DFT (r2SCAN) gives Tl2PtS2 [Pbam] a Bader volume averaged over Tl sites of 27.6 Å³, a Bader volume averaged over Pt sites of 19.4 Å³ and a Bader volume averaged over S sites of 23.6 Å³.
DFT (r2SCAN) predicts that hexagonal EuYbSn [P6₃/mmc, No. 194] has an average net Bader charge per Eu atom of 1.01 e, an average net Bader charge per Yb atom of 1.17 e and an average net Bader charge per Sn atom of -2.18 e.
DFT (r2SCAN) predicts that orthorhombic CaCo₆Ge₆ [Immm, No. 71] has a calculated energy band gap of 0.0 eV.
DFT (r2SCAN) predicts that monoclinic LiCa₃Si₂N₅ [C2/c, No. 15] has a C11 of 215 GPa, a C12 of 92.7 GPa, a C13 of 26.9 GPa, a C22 of 271 GPa, a C23 of 67.7 GPa and a C33 of 210 GPa.
r2SCAN+U gives K2Li3FeO4 [P21/c] a maximum local spin magnetic moment μ_spin within a sphere of 3.71 Bohr magnetons and an energy of the most stable non-altermagnetic spin configuration with respect to the most stable altermagnetic one of -1.3 meV per magnetic atom.
DFT (r2SCAN) gives tetragonal Ca₂Ni₃AgAs₄ [P4̄m2, No. 115] a worst-axis resistivity scaling figure of merit ρ0 × λ of 36.8 ×10⁻¹⁶ Ω m².
r2SCAN+U predicts that trigonal AgMgCrF₆ [P3̄1c, No. 163] has a magnetisation μ0M of 0.29 T.
r2SCAN+U gives orthorhombic BaNd₂CoO₅ [Immm, No. 71] (remark: 4f levels left out; 4f moments left out) a first-order pressure coefficient of the electronic gap of -35.0 meV/GPa, a calculated change in band gap per unit volumetric strain of 4.53 eV, a calculated dE_g^dir/d ln V of 4.53 eV, a volume scaling exponent of the magnetic moment of 0.05 and a bulk modulus B of 130 GPa.
DFT (r2SCAN) predicts that tetragonal ZrFeRh₄Zn₂ [P4/mmm, No. 123] has a magnetisation μ0M of 0.44 T and a spin polarization P at the Fermi energy of 9 %.
DFT (r2SCAN) predicts that tetragonal Y₅Pd₂Ag [I4/mcm, No. 140] has an electronic density of states at the Fermi level N(EF) of 0.90 per eV per atom.
DFT (r2SCAN) gives hexagonal VFeB₄ [P6/mmm, No. 191] a Bader volume averaged over V sites of 7.9 Å³, a Bader volume averaged over Fe sites of 8.4 Å³ and a Bader volume averaged over B sites of 7.4 Å³.
DFT (r2SCAN) gives FeRu2Rh9 [P4/mmm] a magnetic moment per atom of 0.0 μB per atom.